First-principles data

The recoil ejection of TiCl3 from the surface of (100) surface of TiN, initially bare, where 5.6 N per nm² are each replaced by 3 Cl (kick along the outward normal to the group TiCl3 as a whole, which has 2 Ti-Cl bonds to the surface and whose Ti lies 1.39 Å below the highest atom, 0.71 nm² cell at 0 K) was studied in r²SCAN molecular dynamics (remark: not checked against measurements; may be off, as the trajectory didn't conserve energy well), where its estimated kinetic energy of outward center-of-mass motion of escaped TiCl4 for a recoil of 0.7788 eV equals 0.02 eV.